{"compound": "NiPd2Zn", "space_group": "Fm-3m", "method": "PET-OMat-S (machine-learned potential)", "formation energy from the elements [eV per atom]": -0.27}
{"compound": "tetragonal Ni₂RhZr₃", "space_group": "P4/mmm, tetragonal", "method": "r2SCAN+rVV10", "density of states within about 0.2 eV of the Fermi energy [states/eV per atom]": 1.001}